First-principles data

ZnMn2CdTe4 [R3m], [11-20] axis strained uniaxially by +0.8% by DFT-PBE -> total magnetic moment per atom 1.25 μB per atom
Heusler FeCo2In [Fm-3m] by DFT-PBE -> total magnetic moment per atom 1.30 μB per atom